First-principles data

Task: estimate the r²SCAN result for hexagonal Pt2ZrAl (No. 194).
Answer: crystal density 12.31 g/cm^3, atomisation energy per atom 6.39 eV/atom and D(EF) 0.571 per eV per atom

Task: estimate the r²SCAN result for cubic Bi3Sc2Al3O12 (No. 230).
Answer: crystal density 6.58 g/cm^3, energy above the convex hull of competing phases 34 meV/atom and atomisation energy per atom 5.66 eV/atom

Q: What does GGA-PBEsol give for sapphire (alumina)?
A: The crystal density is 3.95 g/cm^3 and the energy above the convex hull of competing phases is -300 meV/atom.
In experiments on it, the density is 3970 kg/m³ (hexagonal).

Q: What does r²SCAN give for tetragonal Fe2SiB2 (No. 127)?
A: The crystal density is 6.32 g/cm^3, the energy above the convex hull of competing phases is 137 meV/atom, the atomisation energy per atom is 5.38 eV/atom and the D(EF) is 0.33 per eV per atom.

Q: What does r²SCAN give for BeInAl2AsSe4 (P1)?
A: The crystal density is 4.37 g/cm^3, the energy above the convex hull of competing phases is 32 meV/atom and the atomisation energy per atom is 3.76 eV/atom.

Task: estimate the r²SCAN+rVV10 result for rhombohedral CsTi28B32O8N8 (No. 166).
Answer: crystal density 4.39 g/cm^3, energy above the convex hull of competing phases 27 meV/atom, atomisation energy per atom 6.86 eV/atom and D(EF) 0.16 per eV per atom

Q: What does r²SCAN give for cubic RhIrP (No. 216)?
A: The crystal density is 12.84 g/cm^3, the energy above the convex hull of competing phases is -5 meV/atom, the atomisation energy per atom is 5.98 eV/atom and the D(EF) is 0.27 per eV per atom.

Q: What does r²SCAN+rVV10 give for monoclinic Ag2BeSiSeS3 (No. 7)?
A: The crystal density is 4.50 g/cm^3, the energy above the convex hull of competing phases is 38 meV/atom and the atomisation energy per atom is 3.97 eV/atom.

Task: estimate the r²SCAN result for TbMoSi (P4/nmm).
Answer: crystal density 8.03 g/cm^3, energy above the convex hull of competing phases 34 meV/atom and D(EF) 0.51 per eV per atom

Task: estimate the r²SCAN result for tetragonal MgSnAs2 (No. 115).
Answer: crystal density 4.42 g/cm^3, energy above the convex hull of competing phases 20 meV/atom and atomisation energy per atom 3.07 eV/atom

Q: What does r²SCAN give for orthorhombic Na2SiTeSe2 (No. 36)?
A: The crystal density is 3.21 g/cm^3, the energy above the convex hull of competing phases is 70 meV/atom and the atomisation energy per atom is 3.21 eV/atom.

Task: estimate the r²SCAN result for hexagonal TaFe3 (No. 194).
Answer: crystal density 11.13 g/cm^3, energy above the convex hull of competing phases 216 meV/atom, atomisation energy per atom 5.32 eV/atom and D(EF) 0.67 per eV per atom

Q: What does r²SCAN+U give for rhombohedral Rb5AuPu6Cl36 (No. 146)?
A: The crystal density is 3.45 g/cm^3 and the energy above the convex hull of competing phases is 101 meV/atom.

Q: What does r²SCAN give for monoclinic InGa7O11F2 (No. 12)?
A: The crystal density is 5.86 g/cm^3, the energy above the convex hull of competing phases is 41 meV/atom and the atomisation energy per atom is 4.72 eV/atom.

Q: What does r²SCAN give for trigonal Cu7Se4 (No. 164)?
A: The crystal density is 6.37 g/cm^3, the energy above the convex hull of competing phases is 27 meV/atom, the atomisation energy per atom is 3.54 eV/atom and the D(EF) is 0.31 per eV per atom.

Task: estimate the r²SCAN result for Zr3O5Cl2 (C2/m).
Answer: crystal density 4.71 g/cm^3, energy above the convex hull of competing phases 54 meV/atom and atomisation energy per atom 6.67 eV/atom

Task: estimate the r²SCAN+rVV10 result for AlSbO3 (R-3).
Answer: crystal density 4.70 g/cm^3, energy above the convex hull of competing phases 1 meV/atom and atomisation energy per atom 5.43 eV/atom

Q: What does r²SCAN+rVV10 give for trigonal MnW18S35 (No. 156)?
A: The crystal density is 7.71 g/cm^3, the energy above the convex hull of competing phases is 44 meV/atom and the atomisation energy per atom is 5.72 eV/atom.

Q: What does r²SCAN give for tetragonal BaHfN2 (No. 129)?
A: The crystal density is 7.97 g/cm^3, the energy above the convex hull of competing phases is -115 meV/atom and the atomisation energy per atom is 6.07 eV/atom.

Task: estimate the r²SCAN result for triclinic Sn2(AsO4)(PO4)(OH)2·2H2O (No. 1).
Answer: crystal density 3.62 g/cm^3, energy above the convex hull of competing phases 25 meV/atom and atomisation energy per atom 4.28 eV/atom

Q: What does r²SCAN give for rhombohedral Ta8Nb4N11 (No. 166)?
A: The crystal density is 12.80 g/cm^3, the energy above the convex hull of competing phases is 54 meV/atom, the atomisation energy per atom is 7.44 eV/atom and the D(EF) is 0.11 per eV per atom.

Task: estimate the r²SCAN result for monoclinic Ca5LaCu16Al7 (No. 8).
Answer: crystal density 5.19 g/cm^3, energy above the convex hull of competing phases 62 meV/atom, atomisation energy per atom 3.73 eV/atom and D(EF) 0.43 per eV per atom

Task: estimate the r²SCAN+rVV10 result for Li2Ga2Ge2Si8Se3 (P-3m1).
Answer: crystal density 3.51 g/cm^3, energy above the convex hull of competing phases 38 meV/atom and atomisation energy per atom 4.14 eV/atom

Q: What does r²SCAN give for monoclinic ScTi8O6 (No. 10)?
A: The crystal density is 4.72 g/cm^3, the energy above the convex hull of competing phases is 47 meV/atom, the atomisation energy per atom is 6.26 eV/atom and the D(EF) is 0.25 per eV per atom.

Q: What does r²SCAN give for monoclinic Zn2VReO8 (No. 5)?
A: The crystal density is 3.40 g/cm^3, the energy above the convex hull of competing phases is 103 meV/atom and the atomisation energy per atom is 5.02 eV/atom.

Q: What does r²SCAN give for tetragonal Zn9O8F2 (No. 115)?
A: The crystal density is 5.53 g/cm^3, the energy above the convex hull of competing phases is 38 meV/atom and the atomisation energy per atom is 3.74 eV/atom.

Task: estimate the r²SCAN result for trigonal BaZnO2 (barium zincate) (No. 152).
Answer: crystal density 5.80 g/cm^3, energy above the convex hull of competing phases -11 meV/atom and atomisation energy per atom 4.56 eV/atom

Task: estimate the r²SCAN+rVV10 result for LiCu4Mg9BeAl5Te20 (I-4).
Answer: crystal density 4.44 g/cm^3, energy above the convex hull of competing phases 22 meV/atom and atomisation energy per atom 3.39 eV/atom

Q: What does r²SCAN+rVV10 give for rhombohedral Cs2Ti9Pb5Bi6 (No. 160)?
A: The crystal density is 8.35 g/cm^3, the energy above the convex hull of competing phases is 15 meV/atom, the atomisation energy per atom is 3.77 eV/atom and the D(EF) is 0.54 per eV per atom.

Q: What does r²SCAN give for monoclinic CuScTi2S6 (No. 8)?
A: The crystal density is 3.38 g/cm^3, the energy above the convex hull of competing phases is 36 meV/atom and the atomisation energy per atom is 4.98 eV/atom.

Q: What does r²SCAN+rVV10 give for Hf6Ge7Se7 (I4/mmm)?
A: The crystal density is 9.24 g/cm^3, the energy above the convex hull of competing phases is 84 meV/atom, the atomisation energy per atom is 5.33 eV/atom and the D(EF) is 0.16 per eV per atom.

Task: estimate the r²SCAN result for monoclinic AgS2O7 (silver(II) disulfate) (No. 15).
Answer: crystal density 3.13 g/cm^3, energy above the convex hull of competing phases -20 meV/atom and atomisation energy per atom 3.94 eV/atom